First-principles data

ZrHfTi2N4 [C2/m]
functional: r²SCAN
remark: doubtful: it includes the strain energy of another functional's geometry
mixing energy relative to ZrTi<sub>3</sub>N<sub>4</sub> and ZrHf<sub>3</sub>N<sub>4</sub> in the C2/m structure: 7.901 meV per atom